With rMS-RPBEl, we obtain for Hg2Ag2P2Se3S5 (space group P1, no. 1) (remark: doubtful: it includes the strain energy of another functional's geometry) an energy of mixing from AgHgPS4 and AgHgPSe4 in the Pc structure of -0.640 meV/atom.